DFT-PBE gives TiN(110) (film thickness 6.0 Å) a D(E) averaged from about 0.2 eV below to about 0.2 eV above E_F of 0.552 states/eV per atom.